When neutral Ru<sub>Ni</sub> (12-fold site) in SnAl<sub>3</sub>Ni<sub>4</sub>RuLa<sub>6</sub> [P-6m2] (30-atom simulation cell, with respect to the elemental phases) is calculated with vdW-DF-cx (remark: doubtful: it includes the strain energy of another functional's geometry), the defect formation enthalpy ΔH<sub>f</sub> is 0.4 eV. When the (0 1 0) facet of Au<sub>5</sub>PdCa<sub>6</sub> [Cmmm] (thickness t = 15.1 Å) is calculated with HISS, the electronic density of states near the Fermi level (within about 0.2 eV) is 0.477 states/eV per atom.